Compound & System & Functional & Remark & Isotropic ¹¹⁵In hyperfine coupling a [MHz] & Axial ¹¹⁵In hyperfine coupling b (A∥ = a + 2b) [MHz] \\
\hline
cubic In$_{2}$O$_{3}$ & substitutional Rh on the In site, charge +1, spin 1/2, on the In site with 6 O at a mean 2.18 Å, about Ci symmetry, nucleus: In with 6 O at 2.13 to 2.24 Å, 3.34 Å from the atom with the most spin, mean of 2 alike & PBEsol on HSE06 geometries & the isotropic part lacks core polarization & -25.2 & 0.28 \\
InP & vacancy on the P sublattice adjacent to a H interstitial, charge +1, spin 1/2, about Cs symmetry, nucleus: In with 4 P at 2.56 to 2.57 Å, 4.26 Å from the atom with the most spin & HSE & this charge is never the stable one; the isotropic part lacks core polarization & 116 & 5.98 \\